First-principles data

We ran PBEsol on Ir2Pd3 in C2/m and found that its calculated band gap is 0.00 eV.